DFT results

compound  symmetry  case  method  remark  result
zinc-blende Si₀.₅Ge₀.₅  F4̄3m  Si vacancy next to H in an interstitial position, an ordered alloy, charge 0, spin 1/2, about Cs symmetry, nucleus: Si with 4 Ge at 2.40 to 2.41 Å, 6.08 Å from the atom with the most spin, mean of 2 alike  PBEsol on HSE06 geometries  the isotropic part lacks core polarization  isotropic ²⁹Si hyperfine coupling a -13.0 MHz; axial ²⁹Si hyperfine coupling b (A∥ = a + 2b) -2.28 MHz
amorphous InGaZnO_x (In/Ga/Zn molar ratio 4/2/3)  -  O atom (bonded to 3 In and 1 Zn at 2.05 to 2.21 Å), quenched structure 1, no defects  r2SCAN with semicore states  such values missed their lab check; a learned potential made the glass  quadrupole coupling C_Q of ¹⁷O 2.00 MHz
dissociation step *CH₃CC → *CH₃C + *C on the Si-terminated (110) facet of Mo₃Si  -  -  optB88-vdW//rev-vdW-DF2  the same calculation in rev-vdW-DF2 missed its lab check  activation barrier from the adsorbed reactant 1.58 eV
TiN(001)/m-HfO₂(010)/TiN(001) (+7.5 O/nm²)  -  O atom (bonded to 2 Ti at 1.93 to 2.14 Å and 2 Hf at 2.13 to 2.46 Å; 4.6 Å from the defect's centre; 1.9 Å into the monoclinic HfO2(010) from the electrode's outer plane) at an O vacancy (2.1 Å into the monoclinic HfO2(010) from the electrode's outer plane) in a stack  r2SCAN ΔSCF  atoms' shifts narrowly missed their lab check; one small model of the interface; includes a wider rearrangement of the stack; the oxide's binding energies are probably too high  core-level O 1s binding energy (from the Fermi level, calibrated to one measured line) 530.33 eV
HfO₂ (Pca2₁)  -  coherent (nucleation-free) switching through Pbcm, oxygen shifting across the cation planes, (111) film, +3% biaxial strain  HSE06 on r2SCAN+rVV10 geometries  -  computed band gap (at the transition state) 5.7 eV
C14 Laves phase BaMg₂  -  after r2SCAN structural relaxation  r2SCAN with spin–orbit coupling + Boltzmann transport with a constant mean free path  not checked against measurements  transverse orbital magnetoresistance Δρ/ρ (averaged over three axes, with field times mean free path at 100 T nm) 4.7 %; transverse orbital magnetoresistance Δρ/ρ (averaged over three axes, with field times mean free path at 1000 T nm) 110 %; longitudinal orbital magnetoresistance Δρ/ρ (averaged over three axes, with field times mean free path at 100 T nm) 1.2 %; longitudinal orbital magnetoresistance Δρ/ρ (averaged over three axes, with field times mean free path at 1000 T nm) 15 %
gas-phase reaction AsF → As + F  -  -  CCSD(T)//PBE0-D3(BJ)  -  bond dissociation enthalpy at 298 K 391.5 kJ/mol
amorphous InGaZnO4 (cooled at 270 K/ps)  -  O atom (bonded to 3 In; 2.92 Å from the defect) at an O vacancy (charge +2; the missing O was bonded to 3 In; nearest metals In at 2.3 Å, In at 2.5 Å, In at 2.7 Å, In at 3.2 Å and Ga at 3.5 Å)  r²SCAN  such values missed their lab check; a learned potential made the glass  quadrupole coupling C_Q of ¹⁷O 4.99 MHz; field-gradient asymmetry η 0.20
gallium arsenide (GaAs)  F4̄3m  S_As at the perfect screw dislocation, Burgers vector 1/2⟨110⟩, line along ⟨110⟩, core structure: glide set, reconstructed with a double period, one defect per 16.0 Å of line  r²SCAN  this method missed its lab check in Si  binding energy to the dislocation (positive if they attract, Fermi level at mid-gap, charge -1 at the core and +1 in the bulk) 0.70 eV; binding energy to the dislocation (positive if they attract, charge +1) 0.54 eV
HF adsorbed on the Si-terminated (101̄1) surface of hexagonal MoSi₂  -  -  r2SCAN+rVV10//rev-vdW-DF2  the same calculation in rev-vdW-DF2 missed its lab check  adsorption energy (negative if bound) -0.26 eV
amorphous Al₂O₃ with 7.2 OH/nm²  -  reaction O-H* + Mo(PhEt)2 → O-Mo(PhEt)(PhEt·H)* (Mo(PhEt)2 = bis(ethylbenzene)molybdenum) at a full inhibitor layer of (dimethylamino)trimethylsilane (bound by SiMe3(NMe2) + H* → SiC3H9* + C2H7N; 2.7 per nm²), 1.11 nm² supercell, gas pressure 10 Pa  transition-state theory on optB88-vdW//r2SCAN+rVV10  not checked against measurements; a spectator ligand has slipped on or left its metal; one patch of a glass that a learned potential made; the slab has a lower form; with estimated vibrations  log10 of the reverse rate constant in s⁻¹ (250 °C) 4.8
reaction of adsorbed N₂H₄ with adsorbed F to give adsorbed NH₂NH and adsorbed HF on Ir(111) pre-covered with 11.6 F atoms per nm²  -  1.03 nm² surface supercell  rev-vdW-DF2  this method missed its lab check on clean surfaces' barriers; a lower minimum lies just before the saddle  activation barrier from the separately adsorbed reactants 0.65 eV
a shorted capacitor of tetragonal (P42/nmc) ZrO2 (100) between Si-ended CoSi2(001) electrodes  -  8 cation planes thick, clamped to the polar phase's lattice, pseudocubic indices, fourfold axis in the plane along the polar phase's long axis, fluorite-type CoSi2 strained to fit the film, abrupt single-domain model  RPBE on r2SCAN+rVV10 geometries  not checked against measurements; the film's middle turned polar  out-of-plane electric field in the film (magnitude) 0.1 MV/cm
wurtzite ZnO  P63mc  Sb on Zn's site, charge +3, no free-carrier scattering, 1e20 defects/cm³  HSE06 (partly with r2SCAN force constants) + T-matrix and Boltzmann transport  the same calculation in r2SCAN missed its lab check on dopants that give free carriers; the defect's scattering is probably a little low; the change in the bonds probably reaches beyond the atoms calculated; the longest shear waves are probably too slow  mean phonon-defect scattering rate (0.5 THz) 0.15 ns⁻¹; mean phonon-defect scattering rate (1 THz) 2.1 ns⁻¹
added oxygen atom in amorphous Ta₄N  -  in one cell, at the highest saddle of the easiest endless path, with nearby atoms Ta 2.02, Ta 2.05, Ta 2.08, Ta 2.09 Å away  r²SCAN  a learned potential made the glass; no mode is imaginary here, as the unstable one also moves the host  vibrational frequency of O in the fixed host (lowest of three modes) 120 cm⁻¹; vibrational frequency of O in the fixed host (middle of three modes) 498 cm⁻¹; vibrational frequency of O in the fixed host (highest of three modes) 590 cm⁻¹
amorphous SiO₂ with 4.1 OH/nm²  -  reaction O-H* + MoO2Cl2 → O-MoO2Cl* + HCl at a full inhibitor layer of methanesulfonic acid (bound by MeSO3H + OH* → CH3SO3* + H2O; 3.4 per nm²), less one molecule per cell,, 1.45 nm² supercell, gas pressure 10 Pa  transition-state theory on optB88-vdW//r2SCAN+rVV10  not checked against measurements; one patch of a glass that a learned potential made; the slab has a lower form; with estimated vibrations  log10 of the net rate per site in s⁻¹, ignoring competing reactions (250 °C) -3.0; log10 of the net rate per site in s⁻¹, ignoring competing reactions (400 °C) -2.6; log10 of the net rate per site in s⁻¹, ignoring competing reactions (550 °C) -2.2
the aqueous cleavage of the V-O bond of VO(OH)2-OVO(OH)2 (a cluster model of V2O5) by HF  -  3 further explicit waters, etchant at 1 mol/L, a path on which the metal first binds the new group  PBE0-D3(BJ)/SMD//B3LYP-D4  this method missed its lab check; the change with temperature is unreliable; the metal has fewer neighbors than in many solids, so may react far more easily than its film; the metal may hold too few waters; ωB97M-V's barriers on metals are below measured ones; forms with a further bridge, which can be much lower, were left out  log10 of the Eyring rate per bond in s⁻¹ (80 °C, 1 mol/L of etchant) 3.0
4H-SiC  P6₃mc  Na in an interstitial position, 4H phase, defects with charge +1, ignoring phonon scattering by free carriers, mean over crystal directions  PBEsol (partly with r2SCAN force constants) + T-matrix and Boltzmann transport  the same calculation in r2SCAN missed its lab check on dopants that give free carriers; the defect's scattering is probably a little low; from a small supercell, whose images affect the defect strongly  lattice thermal conductivity at 300 K (1e17 defects/cm³) 425 W/(m K); lattice thermal conductivity at 300 K (1e18 defects/cm³) 422 W/(m K); lattice thermal conductivity at 300 K (1e19 defects/cm³) 395 W/(m K); lattice thermal conductivity at 300 K (1e20 defects/cm³) 283 W/(m K); lattice thermal conductivity at 300 K (1e21 defects/cm³) 135 W/(m K)
anion bond dissociation (SiO⁻ → O + Si⁻, gas phase)  -  -  ωB97M-V//ωB97X-D3(BJ)  not checked against measurements; more diffuse functions might bind the anion more  dissociation energy at 0 K 6.97 eV
interstitial B in the Σ5 (210)[001] symmetric tilt GB of CaF2-structured NiSi₂  -  1.30 nm² per solute atom  r²SCAN  not checked against measurements  segregation energy from an interstitial site in bulk NiSi2 (negative if bound) (most stable site) -3.67 eV
a free-standing (011) film of 8 cation layers cut from polar orthorhombic (Pca21) Hf0.5Zr0.5O2  -  polar axis c, Hf and Zr in alternate planes, with 1 × (Cl⁻ added on the positive face and H⁺ added on the negative face) per 37 Å² cell  r2SCAN+rVV10  not checked against measurements  mean bond length of O bound to 2 cations (at the polarization's negative face) 2.06 Å; mean Bader charge of O bound to 2 cations (at the polarization's negative face) -1.31 e; mean bond length of O bound to 3 cations (at the polarization's negative face) 2.12 Å; mean Bader charge of O bound to 3 cations (at the polarization's negative face) -1.31 e; mean bond length of OH bound to 2 cations (at the polarization's negative face) 2.21 Å; mean Bader charge of OH bound to 2 cations (at the polarization's negative face) -0.72 e
gaseous VCl3(OEt)  -  name: trichloro(ethoxo)vanadium  ωB97M-V without VV10//ωB97X-D3(BJ)  -  dipole moment 3.44 D
gaseous SeH(NMe2)⁺  -  doublet, cation of: (dimethylamido)hydridoselenium  ωB97X-D3(BJ)  -  Se-H distance (center to ligand) 1.468 Å; Se-N distance 1.776 Å; H-Se-N angle 95 degrees
isolated C⁰–Na⁰ atom pair  -  lowest state found, repulsive part of V(R), classical collision of moving C with stationary Na, lab-frame projectile energy  scalar-relativistic r2SCAN  not checked against measurements  nuclear stopping cross section (at 152 eV) 104 eV Å²; nuclear stopping cross section (at 457 eV) 159 eV Å²; nuclear stopping cross section (at 1522 eV) 216 eV Å²; nuclear stopping cross section (at 4567 eV) 217 eV Å²
a-Ga₂O₃  -  Ga atom (bonded to 4 O; 3.80 Å from the defect) at an O vacancy holding one H (charge -1; as H on metal; the missing O was bonded to 4 Ga; nearest metals Ga at 1.9 Å, Ga at 2.1 Å, Ga at 2.2 Å, Ga at 2.3 Å and Ga at 3.2 Å)  LAK on r2SCAN geometries  such values missed their lab check; a learned potential made the glass; metals trap two of the electrons, and in HSE06 such forms are almost never as stable as charge +1  quadrupole coupling C_Q of ⁷¹Ga -18.2 MHz
the gas-phase dissociative electron attachment e⁻ + PH(iPr) → P(iPr) + H⁻  -  -  ωB97M-V//ωB97X-D3(BJ)  not checked against measurements  thermochemical threshold energy at 0 K 2.51 eV
AlBrI3 adsorbed on Al-terminated Al3Ta(110)  -  -  optB88-vdW//rev-vdW-DF2  the same calculation in rev-vdW-DF2 missed its lab check; a bond is so stretched that an adsorbate may be little more than its pieces; some starts fell apart, so it may be short-lived  formation energy (against Al(s), HBr(g), HI(g) and H2(g)) -6.74 eV
Hf₀.₅Zr₀.₅O₂ (polar orthorhombic Pca2₁) doped with Sc on 6.25% of the cation sublattice and charge-balanced by vacancies on 1.56% of O sites  -  Hf₁₅Zr₁₅Sc₂O₆₃ SQS supercell, one configuration, matched to the polar phase's (111) plane at -3% biaxial strain, own lowest-energy orientation  r²SCAN  not checked against measurements  shortest edge of the pseudocubic cell 5.009 Å; middle edge of the pseudocubic cell 5.044 Å; longest edge of the pseudocubic cell 5.184 Å
clean W(110)  -  F atom (bonded to 2 W of the surface) of reacted MoF6 (split into F4Mo (on W) and 2 × F (on W)), adsorbate coverage of 0.88 per nm²  r2SCAN on r2SCAN+rVV10 geometries  other products may be lower  Bader charge of F (ground state) -0.72 e; Bader charge of F (with the core hole, counting its charge) -0.05 e; adsorbate's gain of Bader electrons with the core hole (which overstates the charge transfer) 0.40
diamond cubic Si  Fd-3m  interstitial Fe, neutral, 2 unpaired electrons, 1e20 defects/cm³  HSE06 (partly with r2SCAN force constants) + T-matrix and Boltzmann transport  the same calculation in r2SCAN missed its lab check; leaves out scattering by the defect's spin or reorientation; from a small supercell, whose images affect the defect strongly  reduction of the lattice thermal conductivity at 300 K 44 %; added thermal resistivity at 300 K 4.6 m K/kW
hydroxylated monoclinic ZrO₂ (1̄11) facet with 4.5 μ-OH groups per nm²  -  N atom (in C6H18N3O3Zr; bonded to 2 C and Zr) of the adsorbed product of the step O-Zr(NMe2)3* + O3 → O-Zr(NMe2)2(NMeCH2-OOOH)* (earlier: Zr(NMe2)4 binds at O-H and loses NMe2 as HNMe2), adsorbate coverage of 0.75 per nm²  r2SCAN on r2SCAN+rVV10 geometries  the product may have lower forms  Bader charge of N (ground state) -1.29 e; Bader charge of N (with the core hole, counting its charge) -1.21 e; adsorbate's gain of Bader electrons with the core hole (which overstates the charge transfer) 0.22
amorphous TiO₂ with 4.1 OH/nm²  -  reaction O-H* + HfCl4 → O-HfCl3* + HCl at a full inhibitor layer of butylphosphonic acid (bound by BuPO3H2 + OH* → PC4H10O3* + H2O; 3.4 per nm²), less one molecule per cell,, 1.46 nm² supercell, gas pressure 10 Pa  transition-state theory on rev-vdW-DF2//r2SCAN+rVV10  not checked against measurements; from a constrained structure, not a true saddle; one patch of a glass that a learned potential made; the products lie above the transition state; the reference layer relaxed to a lower form; with estimated vibrations  log10 of the rate constant of the reaction from the adsorbed state in s⁻¹ (250 °C) -5.1